DFT results

According to LDA, the (101) facet of Rh3Ni4 (#139) (7.8 Å thick film) has an electronic density of states near the Fermi level (within about 0.2 eV) of 2.011 states/eV per atom, a degree of spin polarisation around EF of -26.97 % and a largest local magnetic moment (spin contribution) of 0.733 Bohr magnetons.